| Compound | Symmetry | Functional | Result |
|---|---|---|---|
| Ge2HgNpO8 | C2/m | r2SCAN meta-GGA | absolute local spin moment on Np including SOC 0.92 Bohr magnetons |
| Ag2MnS4Sb | Pmn2_1 | r2SCAN meta-GGA | absolute local spin moment on Mn including SOC 3.92 Bohr magnetons; net spin magnetic moment including spin–orbit interaction 4.00 μB per formula unit |